DFT results

NaAgHgSiTe$_4$ in I$\bar{4}$ by r2SCAN -> formation energy -0.3 eV/atom
Mg-La-Cu compound Mg$_2$LaCu in F$\bar{4}$3m by HSE06 (remark: doubtful: it includes the strain energy of another functional's geometry) -> formation energy -0.1 eV/atom
Zr-Rh-Ni-Ga compound Zr$_3$Rh$_2$NiGa$_3$ in P$\bar{6}$2m by r2SCAN -> formation energy -0.8 eV/atom
MnV3P2 in I4mm by MS-B86bl -> formation energy -0.7 eV/atom
CsBrF in I4/mmm by HSE06 -> formation energy -1.9 eV/atom
ordered In0.2Ga0.2Al0.6P in R3m by r²SCAN+rVV10 -> formation energy -0.6 eV/atom
Ru-Al-Ni compound Ru$_2$AlNi in Pmm2 by MACE-MPA-0 (machine-learned potential) -> formation energy -0.2 eV/atom
CGeSi8 in R3m by r2SCAN -> formation energy 0.2 eV/atom
TiNbMg in Imm2 by RPA@r²SCAN -> formation energy 0.2 eV/atom
Ga3AlSb4 in P3m1 by LDA -> formation energy -0.1 eV/atom
magnesium copper aluminum selenide Mg$_2$CuAlSe$_4$ in I$\bar{4}$2m by r2SCAN -> formation energy -1.1 eV/atom
Hf3Zr in Cmmm by HSE06 (remark: doubtful: it includes the strain energy of another functional's geometry) -> formation energy 0.1 eV/atom
gold zinc aluminum telluride AuZn$_2$AlTe$_4$ in I$\bar{4}$2m by HSE06 -> formation energy -0.5 eV/atom
strontium gold indium germanide SrAuIn$_2$Ge in I4mm by MS-B86bl -> formation energy -0.5 eV/atom
barium tantalum tin oxide Ba$_2$TaSnO$_6$ in P4/mmm by HSE06 (remark: doubtful: it includes the strain energy of another functional's geometry) -> formation energy -2.6 eV/atom
Mg-Y-Lu-In compound Mg$_2$Y$_2$LuIn in P$\bar{3}$m1 by HSE06 -> formation energy -0.3 eV/atom
calcium manganese oxide Ca$_2$MnO$_3$ in P$\bar{3}$m1 by optB88-vdW (remark: doubtful: it includes the strain energy of another functional's geometry) -> formation energy -2.7 eV/atom
Fe3PbSi2 in P-6m2 by HSE06 -> formation energy 0.2 eV/atom
PtNi2Co3 in P4/mmm by vdW-DF-cx (remark: doubtful: it includes the strain energy of another functional's geometry) -> formation energy 0.0 eV/atom
Ni-Pd-Sn compound Ni$_2$PdSn in P6$_3$/mmc by LDA -> formation energy -0.2 eV/atom
titanium hafnium carbide Ti$_2$HfC in P6$_3$/mmc by PBEsol -> formation energy -0.5 eV/atom
CaLaPd2As2 in P-3m1 by optB88-vdW -> formation energy -1.1 eV/atom
SnHgS2 in R3m by PBEsol -> formation energy -0.2 eV/atom
Na$_2$CdSnSe$_3$S in P1 by r2SCAN -> formation energy -0.9 eV/atom
ordered Pb2SnSe0.5S0.5Te2 in Cm by PBEsol -> formation energy -0.4 eV/atom
cadmium mercury zinc telluride Cd$_2$Hg$_2$ZnTe$_5$ in Imm2 by PBEsol -> formation energy -0.3 eV/atom
titanium molybdenum tantalum selenide TiMoTaSe$_6$ in P3m1 by vdW-DF3-opt2 -> formation energy -0.8 eV/atom
Ag-Cu-Sn compound AgCu$_2$Sn in P4mm by r2SCAN -> formation energy 0.1 eV/atom
TlS$_3$Cl in R3m by TM -> formation energy -0.1 eV/atom
Mn-Pt compound MnPt$_2$ in Immm by r2SCAN (remark: not the ground state) -> formation energy -0.5 eV/atom
cesium mercury telluride Cs$_2$HgTe$_2$ in I4/mmm by MACE-MPA-0 (machine-learned potential) (remark: doubtful: it relaxed to a cell whose proportions differ from the given one's by over 8%) -> formation energy -0.8 eV/atom
Lu-Co-Ni compound Lu$_2$CoNi$_3$ in R$\bar{3}$m by r2SCAN -> formation energy -0.4 eV/atom